[DFT (r2SCAN)] rhombohedral LiIrF₆(101̄0) (No. 148), thickness t = 4.5 Å: surface energy per unit area = 0.17 J/m^2
[PET-OMat-S (machine-learned potential)] LaRhGa4SiGe (P4mm): incompressibility = 81 GPa